Simulation summary

Compound & System & Theory & Remark & Result \\
\hline
GeH4 adsorbed on Si(110), with one H on each top Si atom & coverage 0.80 per nm², intact & r²SCAN+rVV10 & not checked against measurements & adsorption energy (negative if bound) -0.15 eV \\
aniline adsorbed on bare α-quartz SiO2(0001), closed by siloxane bridges & intact molecule, surface coverage 0.70 nm^-2 & HSE06-D3//r²SCAN+rVV10 & not checked against measurements & adsorption energy (negative if bound) -0.59 eV \\
Sn(iPr)(NMe2)3 adsorbed on hydroxylated α-Al2O3(0001), with 15.3 bridging OH per nm² & coverage 0.73 per nm², intact & RPBE-D3//r²SCAN+rVV10 & not checked against measurements & adsorption energy (negative if bound) -1.16 eV \\
ZnEt2 adsorbed on aminated monoclinic HfO2(001), with 3.8 bridging NH2 and 3.8 bridging OH per nm² & intact molecule, surface coverage 0.95 nm^-2 & ωB97M-V//r²SCAN+rVV10 & not checked against measurements; the surface is metastable, as it has a lower form & adsorption energy (negative if bound) -1.17 eV \\
Ru(PhEt)(chd) adsorbed on Ru(0001) precovered with 10.1 H per nm² & 1.59 nm² cell, PhEt: ethylbenzene, chd: 1,3-cyclohexadiene & r²SCAN+rVV10//rev-vdW-DF2 & the same calculation in rev-vdW-DF2 missed its lab check on clean surfaces; the search may have missed a lower arrangement of the layer & adsorption energy (negative if bound) -2.01 eV; change in adsorption energy from the clean surface (positive if weaker) 0.38 eV \\